Computed values

NH3* on C6H6-precovered Mo(110), 1.7 C6H6 nm⁻², 1.75 nm² of surface per periodic cell; rev-vdW-DF2; smallest bond length between N of the adsorbate and Mo of the surface 2.31 Å; intramolecular N–H bond length of the adsorbed species 1.03 Å
Mo/N-terminated β-Mo2N(001) with adsorbed N2H4; rev-vdW-DF2; smallest bond length between N of the adsorbate and Mo of the surface 2.28 Å; largest N-H bond length inside the adsorbate 1.04 Å; adsorbate N–N bond length 1.47 Å
NH2 adsorbed at the bare (010) face of α-MoO3, molecular adsorption, coverage 0.77 nm⁻²; r2SCAN+rVV10; shortest N_ads–Mo_surf bond distance 2.08 Å; shortest N_ads–O_surf bond distance 1.37 Å; largest change in nitrogen-hydrogen bond length on adsorption -0.006 Å